First-principles data

P63/mmc PtSn(10-10)/P63/mmc AgAlO2(10-10) by r2SCAN+rVV10 -> minimum atom–atom distance between film and substrate 2.12 Å, interface dipole (ID) 0.34 eV
I41/amd TbVO4(110) on Pmc21 AlInN2(100) [wurtzite (11-20)] by r2SCAN+rVV10 -> work of separation 1.59 J m-2, minimum atom–atom distance between film and substrate 1.79 Å, interface dipole (ID) -0.60 eV
ErZn12/AlGaN2(0001) by DFT-r2SCAN -> specific interfacial energy 1.44 J m-2
FeGe on AlGaN2(0001) by r2SCAN with HSE06 band edges (remark: this method failed its lab check) -> Φ_Bn 1.34 eV, Φ_Bp 2.84 eV